Computed values

TaMnCo₂Sb₂ [I4̄2d, No. 122] (transition: Curie) was studied in r2SCAN linear response, where its mean-field Curie temperature from linear-response theory equals 702 K, its linear-response Curie–Weiss temperature ΘCW equals 702 K, its magnon band width W_mag (linear-response method) equals 146 meV and its spin stiffness D from linear-response theory equals 349 meV Å².